Q: What does HSE06 hybrid DFT give for Bi1 Hf1 O6 Sb1 (0001) (space group #163) (terminated by half a layer of Bi over 3 O, from the bulk band edges)?
A: The electron affinity is 2.4 eV.

Task: estimate the r2SCAN meta-GGA result for diffusion of interstitial iron in polar orthorhombic HfO2 (q=+3, unpaired electrons: 1) (remark: If the spin changes on the way, to 5 unpaired electrons, the barrier in r2SCAN could be as low as 2.20 eV; If the spin changes on the way, to 5 unpaired electrons, the barrier in HSE06 could be as low as 2.04 eV; If the spin changes on the way, to 3 unpaired electrons, the barrier in r2SCAN in the smaller cell could be as low as 2.30 eV).
Answer: migration barrier (along [0 0 1]) 3.11 eV and upper bound on the migration barrier (within the (0 1 0) plane) 3.51 eV

Task: estimate the r2SCAN meta-GGA result for Ni1 P1 Zr4 (001) (space group #124) (terminated by half a layer of NiP over 4 Zr).
Answer: outer atoms move out from slab middle (Ni) -0.23 Å and outer atoms move out from slab middle (P) -0.32 Å

Q: What does RPA+ on HSE06's orbitals give for diffusion of interstitial boron in zinc-blende AlAs (q=-1)?
A: The migration barrier (in all three dimensions) is 0.41 eV.